Computed values

Calculations on the fragmentation of an isolated FeCl2(CO) molecule into FeCl2⁻ and CO upon electron attachment with PBE0-D3(BJ)//ωB97X-D3(BJ) (remark: not checked against measurements) yield a reaction threshold energy from thermochemistry at 0 K of -1.34 eV.